First-principles data

crystal & theory & remark & minimum adsorbate–surface Si–Mo distance [angstrom] & r(F–Si) within the adsorbate [angstrom] \\
\hline
SiF on the (111) surface of molybdenum & rev-vdW-DF2 & some starts fell apart, so it may be short-lived & 2.56 & 1.65 \\